Calculated properties

We ran DFT (PBEsol) on Zr4C2PSe (P-6m2) and found that its near-Fermi-level density of states (DOS, window half-width ≈ 0.2 eV) is 0.376 states/eV per atom, its modulus of rigidity (Hill average) is 119.7 GPa, its E_VRH is 292.4 GPa, its elastic tensor component C11 is 301.1 GPa, its elastic tensor component C12 is 93.41 GPa and its elastic tensor component C13 is 114.3 GPa.
When intermetallic TaNiAgAl (F-43m, #216) is calculated with DFT (LDA), the near-Fermi-level density of states (DOS, window half-width ≈ 0.2 eV) is 0.525 states/eV per atom and the Fermi-surface average of vF is 4.491 10⁵ m/s.